First-principles data

[PBEsol+SOC] CoSi in Pnma, (100) surface, 10.6 Å film: calculated bandgap = 0.00 eV
[PET-MAD-S 1.6 (machine-learned potential)] La9ScSn2 intermetallic in P4/mmm, neutral H interstitial (H_i), 24-atom host supercell, chemical potentials taken from the elemental phases: defect formation energy = -0.89 eV
[HSE] La4YAu5 intermetallic in P4/mmm: average DOS within approximately ±0.2 eV of the Fermi level = 0.565 states/eV per atom
[PBE0] Cd4Si3GeP4As4 in P1: calculated bandgap = 2.45 eV
[GGA-PBEsol] IrSF in R3m, Se incorporated on the S sublattice (SeS), 1/16 substitution (remark: doubtful: it includes the strain energy of another functional's geometry): substitution energy = 0.69 eV
[r²SCAN] Na2SiTeO6 in R3, Se incorporated on the Te sublattice (SeTe), 1/4 substitution (remark: doubtful: two programs disagree under PBEsol): substitution energy = 2.19 eV
[rev-vdW-DF2] tungsten boride WB in C2/c, Cl incorporated on the B sublattice (ClB), 1/14 substitution: average DOS within approximately ±0.4 eV of the Fermi level = 0.383 states/eV per atom
[r²SCAN] 1T-ZrTe2 in P-3m1, Pb incorporated on the Zr sublattice (PbZr), 1/9 substitution (remark: doubtful: it includes the strain energy of another functional's geometry): substitution energy = 3.33 eV
[optB88-vdW] TiAl2 in I41/amd, Co substituting for Al (next to 8 Al and 4 Ti), 1 in 16 (remark: doubtful: it includes the strain energy of another functional's geometry): substitution energy = 0.24 eV
[HSE] SrSiV2O8 in P-3, (10-10) surface, 9.2 Å film: ionization potential (IP) = 9.54 eV
[LDA] Si6Ge5C in P31m: enthalpy of mixing ΔH_mix from the P63mc end members SiC and SiGe = 101.7 meV/atom
[r2SCAN+SOC] Au2CuSn3 intermetallic in Cmcm: calculated bandgap = 0.00 eV